{"compound": "w-AlN", "system": "H–B defect pair (H_i–B_Al), charge 0, spin 1/2, about Cs symmetry, nucleus: Al with 4 N at 1.88 to 1.92 Å and 1 B at 2.46 Å, 2.46 Å from the atom with the most spin, mean of 2 alike", "method": "DFT-HSE06", "remark": "this charge is never the stable one; the isotropic part lacks core polarization", "principal ²⁷Al hyperfine value (smallest in size) [MHz]": 0.50, "principal ²⁷Al hyperfine value (middle in size) [MHz]": -13.8, "principal ²⁷Al hyperfine value (largest in size) [MHz]": -14.2}
{"compound": "sapphire (Al2O3)", "system": "La–C defect pair (La_Al–C_O), charge +1, spin 1/2, about C1 symmetry, nucleus: Al with 5 O at 1.83 to 1.98 Å and 1 C at 2.26 Å, 2.26 Å from the atom with the most spin", "method": "DFT-HSE06", "remark": "this charge is never the stable one; the isotropic part lacks core polarization", "principal ²⁷Al hyperfine value (smallest in size) [MHz]": 60.1, "principal ²⁷Al hyperfine value (middle in size) [MHz]": 60.7, "principal ²⁷Al hyperfine value (largest in size) [MHz]": 84.9}